Computed values

Calculations on Ag2CdSiTe2Se2 [C2] with r2SCAN+rVV10 yield a calculated VBM–CBM gap of 0.81 eV.

Calculations on PdSbAs [P2₁3, cubic] with r2SCAN+rVV10 yield a calculated VBM–CBM gap of 0.00 eV.

With HSE, we obtain for HgAs [P-3m1] a calculated VBM–CBM gap of 0.53 eV.

Calculations on AlSiTe [R3̄m, rhombohedral] with HSE yield a calculated VBM–CBM gap of 1.46 eV.